Computed values

crystal  case  method  remark  charged-state formation energy (q = -1) [eV]
interstitial F in amorphous Ga-Zn oxide (Ga:Zn = 1:2)  at a site where it rests at charge -1 as a fluoride ion, with F bonded to Zn at 2.03 Å, Zn at 2.04 Å, Zn at 2.20 Å, Fermi level at the conduction band minimum, against ½F2  HISS  a learned potential made the glass; not checked against measurements; one site in one model  -4.45